Task: estimate the DFT-r2SCAN result for interstitial oxygen in baddeleyite-type hafnia (net charge -2 e).
Answer: average net Bader charge of 2 hafnium atoms at a distance of 3.3 Å from the defect centre 2.63 e, Bader atomic charge at a single O site (distance to defect centre: 4.1 Å) -1.34 e and Bader atomic charge at a single O site (distance to defect centre: 4.5 Å) -1.36 e